compound, symmetry, system, method, remark, result
Au5 Cu1 Sn6, P3̄m1, -, PET-OMAD-S (machine-learned potential), without LO-TO splitting, highest optical phonon frequency at Γ 212 cm^-1
As1 In3 N2(100), Imm2, film thickness 7.5 Å, DFT-PBEsol, -, specific surface energy 0.81 J/m²